First-principles data

Compound, Symmetry, Theory, Result
KAgAcScSe4, P2/m, MACE-MPA-0 (machine-learned potential), G_Hill 15.76 GPa; aggregate Young's modulus Y (VRH) 41.77 GPa; frequency of the highest optical mode at Γ in the computed cell 212.0 cm⁻¹; Poisson's ratio (Voigt–Reuss–Hill average) 0.326; longitudinal sound velocity v_l (polycrystalline) 3.339 km/s; aggregate shear-wave velocity V_S 1.698 km/s
Co4Ni, No. 71, PET-OMat-S (machine-learned potential), G_Hill 95.96 GPa; aggregate Young's modulus Y (VRH) 242.2 GPa; Poisson's ratio (Voigt–Reuss–Hill average) 0.262; longitudinal sound velocity v_l (polycrystalline) 5.743 km/s; aggregate shear-wave velocity V_S 3.260 km/s; θ_D^el 487.8 K
Au3Hf, No. 139, MACE-MPA-0 (machine-learned potential), G_Hill 32.53 GPa; aggregate Young's modulus Y (VRH) 90.99 GPa; elastic modulus C11 180.7 GPa; elastic modulus C12 111.8 GPa; elastic modulus C13 152.3 GPa; elastic modulus C33 194.3 GPa
HfTaAlC, P-6m2, MACE-MPA-0 (machine-learned potential), G_Hill 97.02 GPa; aggregate Young's modulus Y (VRH) 242.5 GPa; elastic modulus C11 309.0 GPa; elastic modulus C12 109.5 GPa; elastic modulus C13 98.83 GPa; elastic modulus C33 235.1 GPa